[HSE06 ΔSCF on r2SCAN+rVV10 geometries] OH-terminated m-HfO2(-111) (terminal OH: 2.3 nm⁻², bridging OH: 2.3 nm⁻²), N atom (in C4H13HfN2; bonded to 2 C and Hf) of the adsorbed product of the step O-Hf(NMe2)3* → O-HfH(NMe2)2* + MeN=CH2 (earlier: Hf(NMe2)4 binds at O-H and loses NMe2 as HNMe2), at a coverage of 0.76/nm² (remark: its lab check passed, but had no case like this; the product may have lower forms): core-level N 1s binding energy (from the vacuum level of the adsorbate-free surface, calibrated to one measured line) = 402.74 eV
[LAK on r2SCAN geometries] am-InGaZnO4, Ga atom (bonded to 4 O; 2.81 Å from the defect) at interstitial H (charge -1; as a hydroxyl; nearest metals Zn at 2.6 Å, Ga at 2.7 Å, In at 2.7 Å, Zn at 2.8 Å and Ga at 2.8 Å) (remark: such values missed their lab check; a learned potential made the glass; metals trap two of the electrons, and in HSE06 such forms are almost never as stable as charge +1): quadrupole coupling C_Q of ⁷¹Ga = 17.2 MHz
[r2SCAN] alpha-quartz SiO2, platinum incorporated on the silicon sublattice, M_tot = 1 μ_B at q = -3, M_tot = 0 μ_B at q = -4 (remark: one charge is never the lowest (negative U); an unsure charge correction): mass-weighted displacement ΔQ between the charge states (-3/-4) = 4.13 amu^½ Å, largest displacement of an atom between the charge states (-3/-4) = 0.59 Å
[harmonic transition-state theory on r2SCAN+rVV10//rev-vdW-DF2] dissociation step *SiCl2CH3 → *CH3 + *SiCl2 on the (0001) facet of Ru (remark: the same calculation in rev-vdW-DF2 missed its lab check on barriers): log10 of the forward rate constant in s⁻¹ (200 °C) = 5.1, log10 of the forward rate constant in s⁻¹ (300 °C) = 6.4, log10 of the forward rate constant in s⁻¹ (400 °C) = 7.2, log10 of the backward rate constant in s⁻¹ (300 °C, per site at unit coverages) = 5.0
[DD-r2SCAN] diamond cubic Si (#227), substitutional nitrogen, lowest-energy structure taken separately for each charge: relaxation volume (charge -1, Fermi level at the valence band top) = -21.3 Å³, relaxation volume (charge -1, Fermi level at the conduction band bottom) = -18.6 Å³, slope of the formation energy with tensile biaxial strain in the (001) plane (charge -1, Fermi level at the valence band top) = 167 meV/%, slope of the formation energy with tensile strain under uniaxial stress along [110] (charge -1, Fermi level at the valence band top, minimum over orientations) = 2 meV/%, slope of the formation energy with tensile strain under uniaxial stress along [110] (charge -1, Fermi level at the valence band top, maximum over orientations) = 154 meV/%